Computed values

ordered Ta0.5Nb0.5Tc (space group Fm-3m, #225) by r2SCAN meta-GGA => calculated energy band gap 0.00 eV
Ge2BiSb3Te8 (space group Pm, #6), nanosheet, layer count 1 by DFT-LDA => calculated energy band gap 0.29 eV
ZrTiN2 (space group Pmmn), (010) surface, 6.7 Å film by optB86b-vdW => calculated energy band gap 0.00 eV
NbS (space group P-6m2, #187), (11-20) slab, d_slab = 4.9 Å by MS2 => calculated energy band gap 0.00 eV
Sb2POCl (space group P4/nmm, #129) by PBE+D3(BJ) => calculated energy band gap 0.00 eV
AlGa2Sb3 (space group Imm2, #44), (010) slab, d_slab = 19.5 Å by HSE06@PBE => calculated energy band gap 1.05 eV
In2GaN3 (space group P-3m1, #164) by HSE06@PBE => calculated energy band gap 1.38 eV
4H-SiC, (10-10) slab, d_slab = 5.4 Å, hydrogen termination by DFT-LDA => calculated energy band gap 3.20 eV [measured: bulk SiC (4H, P63mc): band gap = 3.3 eV (indirect)]